r2SCAN predicts that Ge in Si(001) at −1% strain under As at Δμ = −0.3 eV has a surface energy σ of 0.712 J m-2, a surface-clearing potential of -0.975 eV and a chemical-potential margin to the nearest phase boundary of 0.67 eV.

r2SCAN gives Si in +1% strained Ge(001) in the presence of Te (Δμ = −0.08 eV) a surface energy σ of 0.232 J m-2, a surface-clearing potential of -0.914 eV, a chemical-potential margin to the nearest phase boundary of 0.83 eV and an energy change on segregation of -0.111 eV.